Computed values

Calculations on ZnGaAlS4 (space group I-4) with r2SCAN yield a density of 3.29 g/cm³, an energy above competing phases of 3 meV/atom and a cohesive energy of 3.86 eV/atom.
With r2SCAN+rVV10, we obtain for Sr₄Cu₂O₇ (space group P2₁/c) a density of 5.52 g/cm³, an energy above competing phases of -37 meV/atom and a cohesive energy of 5.03 eV/atom.
With HSE06, we obtain for Nd₂SiS₅ (space group P2₁/c) a density of 4.40 g/cm³ and an energy above competing phases of 14 meV/atom.
Calculations on MnCo5Ga2 (space group R-3m) with r2SCAN yield a density of 8.80 g/cm³, an energy above competing phases of -26 meV/atom, a cohesive energy of 4.26 eV/atom and a states at Fermi level of 0.33 per eV per atom.